{"formula": "Ag2ClBr", "sg": "R-3m, #166", "case": "-1.5% biaxial strain parallel to (0001)", "xc": "PBE", "strain perpendicular to the (0001) plane [%]": 2.183}
{"formula": "wurtzite cadmium selenide", "case": "-0.75% biaxial strain parallel to (0001)", "xc": "PBEsol", "strain perpendicular to the (0001) plane [%]": 0.683}
{"formula": "Sc2InN3", "sg": "P-3m1, #164", "case": "+3% biaxial strain parallel to (0001)", "xc": "LDA", "strain perpendicular to the (0001) plane [%]": -1.661}
{"formula": "MoVTe4", "sg": "P-6m2, #187", "case": "+0.75% biaxial strain parallel to (0001)", "xc": "rev-vdW-DF2", "strain perpendicular to the (0001) plane [%]": -0.686}
{"formula": "A-type lanthanum oxide", "case": "+1.6% biaxial strain parallel to (0001)", "xc": "r2SCAN", "strain perpendicular to the (0001) plane [%]": -2.062}
{"formula": "Sc2Ge3Te6", "sg": "R3m, #160", "case": "+1% biaxial strain parallel to (0001)", "xc": "rev-vdW-DF2", "strain perpendicular to the (0001) plane [%]": -0.980}
{"formula": "GaAlO3", "sg": "R-3, #148", "case": "-0.75% biaxial strain parallel to (0001)", "xc": "PBE", "strain perpendicular to the (0001) plane [%]": 0.443}
{"formula": "SnSi7", "sg": "P3m1, #156", "case": "-1% biaxial strain parallel to (0001)", "xc": "PBEsol", "strain perpendicular to the (0001) plane [%]": 0.378}
{"formula": "TaNbMo2Co12", "sg": "P-6m2, #187", "case": "+1% biaxial strain parallel to (0001)", "xc": "PBE", "strain perpendicular to the (0001) plane [%]": -0.623}
{"formula": "GeBiSb3Te7", "sg": "P3m1, #156", "case": "-3.6% biaxial strain parallel to (0001)", "xc": "rev-vdW-DF2", "strain perpendicular to the (0001) plane [%]": 4.029}
{"formula": "MnTi2SnO6", "sg": "R3, #146", "case": "+1.5% biaxial strain parallel to (0001)", "xc": "PBEsol", "strain perpendicular to the (0001) plane [%]": -1.714}
{"formula": "W3AlC2", "sg": "P6_3/mmc, #194", "case": "+2.25% biaxial strain parallel to (0001)", "xc": "LDA", "strain perpendicular to the (0001) plane [%]": -2.019}
{"formula": "Ag3AsO3", "sg": "R3c, #161", "case": "+1% biaxial strain parallel to (0001)", "xc": "PBEsol", "strain perpendicular to the (0001) plane [%]": -1.048}
{"formula": "alpha-titanium aluminum carbide 312", "case": "+0.5% biaxial strain parallel to (0001)", "xc": "PBEsol", "strain perpendicular to the (0001) plane [%]": -0.236}
{"formula": "Cd3S2Te", "sg": "P3m1, #156", "case": "-1% biaxial strain parallel to (0001)", "xc": "LDA", "strain perpendicular to the (0001) plane [%]": 0.895}
{"formula": "In2AlAsSb2", "sg": "P3m1, #156", "case": "+1% biaxial strain parallel to (0001)", "xc": "r2SCAN", "strain perpendicular to the (0001) plane [%]": -0.567}